HSE06 on r2SCAN geometries run on reduced-density amorphous InGaZnO₄ (ρ = 5.24 g cm⁻³), In atom (bonded to 5 O at 2.07 to 2.14 Å), quenched structure 4, no defects (remark: such values missed their lab check, which had only other elements; a learned potential made the glass) finished: ¹¹⁵In quadrupole coupling C_Q (eQV_zz/h) = 157 MHz